At the hybrid DFT (HSE06) level, O$_{i}$ in MgO (magnesia) (space group #225) (charge -1, spin 1/2, about D3d symmetry, nucleus: O with 6 Mg at 2.00 to 2.25 Å, 2.47 Å from the atom with the most spin, mean of 6 alike) (remark: this charge is never the stable one) shows a net p spin on the atom (in its PAW sphere) of 0.010 electrons.
At the hybrid DFT (HSE06) level, the (V$_{N}$–Mg$_{Si}$) defect complex in beta-silicon nitride (charge 0, spin 1/2, on the N site with 3 Si at a mean 1.73 Å, about Cs symmetry, nucleus: N with 3 Si at 1.69 to 1.77 Å, 4.64 Å from the atom with the most spin) (remark: this charge is never the stable one) shows a net p spin on the atom (in its PAW sphere) of 0.032 electrons.